{"formula": "SrCaGaSbO6", "sg": "R3", "xc": "DFT-HSE06", "theoretical direct band gap [eV]": 3.84}